Simulation summary

[NbO(C2O4)(OH)2(H2O)]- in aqueous media, distorted octahedral, singlet, ligand bound by 2 carboxyl O; ligand, in any protonation state: oxalate / ωB97M-V/SMD//B3LYP-D4 with no outer waters / q_IAO(Nb): 1.81 e / intrinsic atomic orbital charge on the oxalate ligand: -1.39 e / intrinsic atomic orbital (IAO) charge of the aqua ligand: 0.11 e / IAO group charge averaged over the hydroxide ligands: -0.43 e / IAO charge on the oxo ligand: -0.68 e / highest IAO charge on any H atom: 0.430 e
aqueous-phase [NbO(C2H6O7P2)(OH)(H2O)2], distorted octahedral, singlet, ligand bound by 2 phosphoryl O, protonated at alcohol O and phosphoryl O ×2; ligand, in any protonation state: 1-hydroxyethane-1,1-diphosphonate / ωB97M-V/SMD//B3LYP-D4 with no outer waters / q_IAO(Nb): 1.83 e / intrinsic atomic orbital charge on the 1-hydroxyethane-1,1-diphosphonate ligand: -1.14 e / average H2O ligand charge (IAO): 0.15 e / OH ligand charge (IAO): -0.35 e / IAO charge on the oxo ligand: -0.63 e / highest IAO charge on any H atom: 0.455 e